Calculated properties

Ni2AuSn4 in R-3m ((10-10) top surface, current in that plane and perpendicular to [-12-10], single crystal with fully diffuse surfaces) was studied in r2SCAN + a Boltzmann size-effect model (remark: not checked against measurements; its bulk resistivity comes from a calculation that missed its lab check), where its thin-film resistivity at 295 K and 5 nm thickness equals 53.5 μΩ-cm, its thin-film resistivity at 295 K and 10 nm thickness equals 36.5 μΩ-cm and its thin-film resistivity at 295 K and 20 nm thickness equals 27.3 μΩ-cm.
H loss from adsorbed CH3CH2OH to give CH2CH2OH* and H* on Ir(111) after preadsorption of 1.9 C5H5 per nm² (1.61 nm² of surface per periodic cell) was studied in rev-vdW-DF2 (remark: the layer has a lower arrangement that the search missed), where its carbon-hydrogen distance in the activated complex (bond being broken) equals 1.44 angstrom, its modulus of the imaginary harmonic frequency of the transition structure on a rigid slab equals 810 cm-1, its q_Bader(ads) at the TS equals 0.03 e and its change in forward activation energy on including zero-point energy equals -0.13 eV.
Fe hopping between interstitial positions in rutile SnO2 in P42/mnm (path: the lowest for long-range travel along one line, charge +3) was studied in r2SCAN meta-GGA (remark: the supercell may bias an open shell's anisotropy; not checked against measurements), where its slope of migration energy vs. tensile biaxial strain in the (001) plane equals -28 meV/% and its strain derivative of the migration barrier for uniaxial stress along [100] (tensile strain positive) equals -6 meV/%.
Substitutional Re on the Al site (Re_Al) in monoclinic Al7InN8 in Cm (chemically ordered alloy, 4b site, 4 N neighbors, mean bond length 1.90 Å) was studied in r2SCAN with HSE06 band edges, where its zero-phonon energy for hole capture at a centre of charge +1 equals 2.33 eV, its reorganisation energy λ for hole capture by a centre of charge +1 equals 0.68 eV, its average phonon energy for hole capture in charge state +1 equals 74 meV, its lower bound on the Huang–Rhys factor S for hole capture in charge state +1 equals 9.2, its classical hole capture barrier from the configuration coordinate diagram (initial charge +1) equals 0.99 eV and its emission FWHM at 300 K for hole capture in charge state +1 equals 0.56 eV.
an intermediate of the gas-phase ligand exchange Ti(CH3)Cl3 + AlH(CH3)2 → TiH(CH3)Cl2 + Al(CH3)2Cl (singlet, with both the old and the new bonds) was studied in ωB97X-D3(BJ), where its interatomic distance R(Ti-Cl) for the bond cleaved during the reaction equals 2.44 angstrom, its Mayer bond index of the Ti-Cl bond that the reaction cleaves equals 0.59, its interatomic distance R(Al-H) for the bond cleaved during the reaction equals 1.72 angstrom, its Mayer bond index of the Al-H bond that the reaction cleaves equals 0.38, its r_Ti–H (bond formed during the reaction) equals 1.77 angstrom and its Mayer bond order for the titanium–hydrogen bond established in the course of the reaction equals 0.56.
Within DFT (PBEsol), the band of the bend of OH bonded to two Al (mixed with the rock of CH3 bonded to Si; the lower in wavenumber of 2 such; 2 modes per cell) at the reacting site before the step O-H* + O-SiMe2(NMe2)* → (O)2SiMe2* + HNMe2 (earlier: SiMe2(NMe2)2 binds at O-H and loses NMe2 as HNMe2) on hydroxylated α-Al2O3(0001) (15.3 bridging OH/nm²) (cell covering 1.4 square nanometres) (remark: such values missed their lab check in r2SCAN+rVV10) is found to have a mean harmonic wavenumber weighted by IR intensity of 814 cm-1.
Within r2SCAN molecular dynamics, a lattice Mo atom given an initial recoil energy in MoS2 (2H, bonded to 6 S, 150-atom periodic cell, 0 K, lattice optimised with r2SCAN+rVV10, four-index PKA direction [-1 0.5 0.5 0.29], 24° from the closest bond, path 1.0 Å from the S atom lying 2.2 Å ahead) (remark: not checked against measurements) is found to have a displacement threshold T_d for residual damage of any type of 19.7 eV and a TDE for Frenkel pair production (PKA or any other atom) of 19.7 eV.
SiHCl2 adsorbed on Si-terminated MnP-type RhSi(011) (axes b < a < c) precovered with 8.8 Cl per nm² (1.58 nm² cell) was studied in rev-vdW-DF2 (remark: this method missed its lab check on clean surfaces; the layer rearranges into a higher form than its reference, and a lower one may exist; an adsorbed state may be short-lived), where its formation energy relative to HCl(g), SiH4(g) and H2(g) equals -1.96 eV and its E_ads − E_ads(clean surface), positive if weaker equals 1.08 eV.